First-principles data

Within HSE06, the (110) face of AgCu5Zn4 (P4/mmm) (4.2 Å slab) is found to have a calculated bandgap of 0.00 eV.